Calculated properties

| Compound | Symmetry | Case | Method | Remark | Result |
|---|---|---|---|---|---|
| cubic AgCdSb (silver cadmium antimonide) | F-43m, cubic | (110) facet, 11.6 Å slab | PBEsol | - | surface energy 0.6 J/m2 |
| h-TiAl₂ | - | (010) facet, 12.1 Å slab | WC | - | mean density of states in a window of roughly ±0.2 eV centred on EF 0.463 states/eV per atom |
| rhombohedral cadmium tin arsenide (CdSnAs₂) | R-3m, rhombohedral | - | TPSS | - | mean density of states in a window of roughly ±0.4 eV centred on EF 0.513 states/eV per atom |
| trigonal In₃P₂As | P3m1, trigonal | - | RPBE | - | computed bandgap 0.4 eV |
| orthorhombic AuAlSe₂ (gold aluminum selenide) | Pmn2₁, orthorhombic | 2D slab, number of layers: 3 | PBE+D3(BJ) | - | cleaving energy 0.4 J/m2 |
| monoclinic MgZnBr₄ (magnesium zinc bromide) | P2/m, monoclinic | 2D slab, 1-layer slab | PBE+D3 | doubtful: it includes the strain energy of another functional's geometry | formation enthalpy -1.3 eV/atom |
| α-rubidium tetrafluoroaluminate | P4/mbm, tetragonal | (100) facet, 5.2 Å slab | r²SCAN | - | computed lowest direct bandgap 6.709 eV |
| Mg2CdZnO4 | R-3m | (11-20) surface, 6.1 Å film | PBE+D3(BJ) | - | computed bandgap 0.6 eV |